| compound | theory | remark | reaction energy at infinite separation of the adsorbed species [eV] |
|---|---|---|---|
| cyclo[C(CC)CHCHCHCHCH](ads) + O(ads) → cyclo[C(CC)CCHCHCHCH](ads) + OH(ads) on Mo(111) | rev-vdW-DF2 | not checked against measurements | 0.37 |
| the reaction Ru(EtCp)2* + O* → Ru(cyclo[C(CH2CH2)CHCHCHCH])(EtCp)* + OH* on Ru(10-11) | RPBE//rev-vdW-DF2 | this method puts whole depositions too far uphill | -0.91 |